Simulation summary

amorphous InGaZnO4 (cooled at 3 K/ps), O atom (bonded to 1 In and 2 Ga; to 2 In and 1 Ga without the defect; 1.63 Å from the defect) at interstitial H (charge -1; as a hydroxyl; nearest metals Ga at 2.2 Å, In at 2.5 Å, Zn at 2.6 Å, Ga at 2.7 Å and Ga at 2.8 Å)
functional: DFT (r2SCAN)
remark: not checked against measurements; a learned potential made the glass; it may ionize in a larger cell; metals trap two of the electrons, and in HSE06 such forms are almost never as stable as charge +1; includes a lasting rearrangement of the glass; without the cell's charged background, about 0.2 eV higher per unit of positive charge; with the core hole its sign may differ
initial-state O 1s core-level shift (CLS) from the mean O binding energy in the defect-free film: -0.33 eV
O 1s BE shift (initial state only, same atom, defective minus pristine): 0.15 eV